Me2AlCl on bare W(110), molecularly adsorbed at 0.88 per nm² | r2SCAN+rVV10 (remark: this method missed its lab check; at best metastable, as a reacted form is lower in r2SCAN+rVV10) | adsorption energy (against half a free [AlMe2Cl]2 molecule) -1.65 eV
HfSiO4 (I41/amd), vacancy of O next to a vacancy of O, charge +1, spin 1/2, about C2v symmetry, nucleus: Si with 4 O at 1.62 to 1.65 Å, 5.43 Å from the atom with the most spin, mean of 2 alike | HSE | net spin on the atom (in its Voronoi cell) 0.003 electrons | net s spin on the atom (in its PAW sphere) 0.001 electrons | net p spin on the atom (in its PAW sphere) 0.001 electrons | net d spin on the atom (in its PAW sphere) 0.001 electrons